Computed values

According to DFT-r2SCAN, Ni2Cu2Al3 [I4mm] has a volume of 12.1 Å³/atom.
According to HSE06+D3(BJ), TiNb3S4Se4 [P3m1] (under an applied pressure of 1.5 GPa) has a net magnetic moment of 0.22 μB/atom.
At the rev-vdW-DF2 level, SiIBr2 [C2/m] shows a volume of 36.4 Å³/atom.
According to rSCAN, ordered PbS0.5Se0.5 [P4/mmm] has a formation energy of -0.68 eV/atom.